Simulation summary

| Formula | Symmetry | Case | Method | Remark | Result |
|---|---|---|---|---|---|
| SiC | F-43m, #216 | recoiling C atom, PKA bonded to 4 Si, 184-atom supercell, 0 K, recoil along [0.75 0.4 1], 54° from the direction to a bonded neighbor, impact parameter 1.0 Å relative to the C atom 2.9 Å ahead | r²SCAN molecular dynamics | - | maximum displacement of the primary knock-on atom after a recoil of 11.9 eV 1.61 Å; maximum displacement of the primary knock-on atom after a recoil of 14.3 eV 1.97 Å; maximum displacement of the primary knock-on atom after a recoil of 17.2 eV 2.88 Å; maximum displacement of the primary knock-on atom after a recoil of 20.6 eV 3.49 Å; maximum displacement of the primary knock-on atom after a recoil of 24.8 eV 4.49 Å; maximum displacement of the primary knock-on atom after a recoil of 27.1 eV 5.86 Å |
| α-quartz SiO2 | P3221, #154 | H_i-F_i complex, charge 0, C1 symmetry, local vibrational mode: the highest of 3, mainly a stretch of O-H | r2SCAN | - | anharmonic fundamental frequency in the independent-mode approximation 3488 1/cm; first overtone ν02 (anharmonic) 6783 1/cm; anharmonically corrected fundamental band position after H-to-D exchange 2577 1/cm; ν(H)/ν(D) (anharmonic) 1.353; relative frequency shift due to anharmonicity Δν_anh/ν_harm -5.0 % |
| H transfer from adsorbed cyclo[CH2CH2CH2CH2CH2CH2] to the Si-terminated tetragonal MoSi2(112) surface to form adsorbed cyclo[CH2CH2CH2CH2CH2CH] | - | - | RPBE//rev-vdW-DF2 | the reactant is unbound in this method, so this means little | forward barrier Ea,fwd, referenced to the adsorbed reactant 1.44 eV |
| gaseous VOBr | - | name: bromooxovanadium | binary-encounter-Bethe (BEB) theory on Hartree-Fock orbitals with an ωB97M-V threshold | not checked against measurements; Hartree-Fock's electronic state may differ from DFT's | σ_ion (total, electron impact, 10 eV) 0.0481 Å²; σ_ion (total, electron impact, 12 eV) 0.476 Å²; σ_ion (total, electron impact, 15 eV) 1.75 Å²; σ_ion (total, electron impact, 20 eV) 3.83 Å²; σ_ion (total, electron impact, 30 eV) 6.33 Å²; σ_ion (total, electron impact, 50 eV) 8.23 Å² |